DFT results

Formula, Case, Method, Remark, Result
breaking of the Al–N bond in the AlN model compound Al(OH)2(H2O)-NHAl(OH)2(H2O) by ethanoic acid under aqueous conditions, "3 additional explicit water molecules, 1 M etchant, pathway in which the metal first binds the incoming group", ωB97M-V/C-PCM//B3LYP-D4, "this method missed its lab check; the change with temperature is unreliable; rough, as its top isn't a saddle; the metal has fewer neighbors than in many solids, so may react far more easily than its film; the metal may hold too few waters; ωB97M-V's barriers on metals are below measured ones; forms with a further bridge, which can be much lower, were left out", base-10 logarithm of the per-bond Eyring rate in s⁻¹ at 80 °C and an etchant concentration of 1 mol L⁻¹ 5.2
Si-Si oxidation step for Si in NH3/H2O2/H2O solution (cluster model: Si(SiH3)2F-SiH3), "nonconcerted oxidation, 3 additional explicit H₂O, 1 M preformed etchant complex", r2SCAN-D4/SMD//B3LYP-D4, this method missed its lab check; the change with temperature is unreliable, log10 of the per-bond transition state theory rate in s⁻¹ at 80 °C with 1 M preformed etchant complex 7.8
the aqueous oxidation of the Si-Si bond of SiH(NH2)2-SiH3 (a cluster model of silicon-rich nitride) by H2O2, "3 further explicit waters, etchant at 1 mol/L, multistep oxidation", PBE0-D3(BJ)/SMD//B3LYP-D4, "this method missed its lab check; the change with temperature is unreliable; rough, as its top isn't a saddle", base-10 logarithm of the per-bond Eyring rate in s⁻¹ at 80 °C and an etchant concentration of 1 mol L⁻¹ 3.4
combined attack of HF and H3O⁺ on a GeH3-SiH3 cluster representing SiGe with Ge–Si bond rupture in aqueous medium, "reactants plus 3 explicit H2O, preformed etchant complex conc. 1 M, direct non-adduct route", LC-ωPBE-D3(BJ)/SMD//B3LYP-D4, this method missed its lab check; the change with temperature is unreliable; ωB97M-V's barriers for Ge and SiGe are far above those from measured etch rates, log10 of the per-bond transition state theory rate in s⁻¹ at 80 °C with 1 M preformed etchant complex -17.9